DFT results

formula  symmetry  functional  formation energy per atom [eV per atom]
Li<sub>3</sub>PbTe  R-3m, No. 166  r²SCAN+rVV10  -0.77
Be3Bi2P4  P-3m1  r²SCAN+rVV10  0.04